Simulation summary

P$_{2}$Pd$_{6}$Pt$_{9}$ (R$\bar{3}$, rhombohedral) by r²SCAN => solar absorptance of a flat surface 35 %, plasmonic figure of merit −ε′/ε″ at 633 nm 0.39, reflectivity at 633 nm 65 %, luminous transmittance in daylight (10 nm film) 20 %, reflectance contrast between polarisations at 633 nm 2 points, ω$_{p}$,mid/ω$_{p}$,max (principal values) 0.99
AlN$_{5}$Ti$_{4}$ (I4/mmm, tetragonal) by r²SCAN => solar absorptance of a flat surface 31 %, plasmonic figure of merit −ε′/ε″ at 800 nm 1.94, reflectivity at 800 nm 86 %, luminous transmittance in daylight (10 nm film) 68 %, reflectance contrast between polarisations at 800 nm 16 points, ω$_{p}$,mid/ω$_{p}$,max (principal values) 1